Calculated properties

We ran HSE06 on a Si DB (3 N back-bonds) with Sb on the Si site, Si3N4 on polar GaN, near-interface (depth 1.0 Å in a-Si3N4 from interface 2 with the N face (000-1) of GaN) (remark: one site in one model; this method missed its lab check) and found that its isotropic 121Sb hyperfine parameter at the most spin-polarized atom in charge state -1 is 300.7 MHz.